First-principles data

Formula  Symmetry  Case  Functional  Remark  Result
Mo5Si3  I4/mcm  W5Si3-type structure, in tension along [001], other stresses relaxed  r2SCAN  past the first instability in r2SCAN  transverse strain perpendicular to the loading direction and to [100] at 10% tensile strain -2.1 %; transverse strain perpendicular to the loading direction and to [100] at 12.5% tensile strain -2.6 %; transverse strain perpendicular to the loading direction and to [100] at 15% tensile strain -3.1 %; transverse strain perpendicular to the loading direction and to [100] at 17.5% tensile strain -3.6 %; transverse strain perpendicular to the loading direction and to [100] at 20% tensile strain -4.0 %; transverse strain perpendicular to the loading direction and to [100] at 22.5% tensile strain -4.4 %
cubic ZnS (F-43m) with Br on 6.25% of the S sites (1.6×10²¹ cm⁻³)  -  periodic array of neutral dopants, at the undoped r2SCAN lattice, no spin-orbit coupling  TASK on r²SCAN geometries  the same calculation in HSE06 missed its lab check  theoretical energy gap change due to doping, between the band edges of host character -0.121 eV
amorphous oxide with a metal composition of In:Ga:Zn = 4:1:1  -  O atom (bonded to 4 In; 3.30 Å from the defect) at interstitial H (charge -1; as a hydroxyl; nearest metals Ga at 2.4 Å, In at 2.7 Å, In at 2.7 Å, In at 2.9 Å and In at 3.1 Å)  r2SCAN  such values missed their lab check; a learned potential made the glass; metals trap two of the electrons, and in HSE06 such forms are almost never as stable as charge +1; includes a lasting rearrangement of the glass  electric quadrupole coupling constant C_Q of the O-17 nucleus -1.85 MHz; η (EFG) 0.88
NbP  I41md  free-standing 1.75 nm thick (112) film, 16 atomic layers, unlike faces with the top one Nb-terminated  r2SCAN  magnetic here, unlike the bulk, perhaps spuriously; functionals differ widely on its moments  DOS at E_F 0.376 states/(eV atom)